We ran PBEsol on AgAu3Hg4Te4I4 (space group Pm) and found that its mean nearest-neighbour (NN) distance of silver for a coordination number of 5 is 2.840 Å and its mean nearest-neighbour (NN) distance of gold for a coordination number of 5 is 2.856 Å.